harmonic transition-state theory on r2SCAN+rVV10//rev-vdW-DF2 run on CH3CH* + O* -> CH2CH* + OH* on Rh (100) (remark: the same calculation in rev-vdW-DF2 missed its lab check on barriers; a lower path, on which other bonds change too, may exist) finished: log10(kf/s⁻¹) at 200 °C, per site at unit coverages = 0.0, log10(kf/s⁻¹) at 300 °C, per site at unit coverages = 2.1, log10(kf/s⁻¹) at 400 °C, per site at unit coverages = 3.6, 300 °C reverse rate constant per site at unit coverages, log10(k/s⁻¹) = 0.1
harmonic transition-state theory on optB88-vdW//rev-vdW-DF2 run on the reaction Sc(MeCp)* → Sc(cyclo[C(CH2)CHCHCHCH])* + H* on Sc/Si-terminated ScSi(010) (axes c < a < b) (remark: the same calculation in rev-vdW-DF2 missed its lab check on barriers; the barrier may be too low, as DFT didn't follow the whole path) finished: base-10 logarithm of the forward reaction rate constant in s⁻¹ at 200 °C = 8.6, base-10 logarithm of the forward reaction rate constant in s⁻¹ at 300 °C = 9.3, base-10 logarithm of the forward reaction rate constant in s⁻¹ at 400 °C = 9.7, 300 °C reverse rate constant per site at unit coverages, log10(k/s⁻¹) = 5.5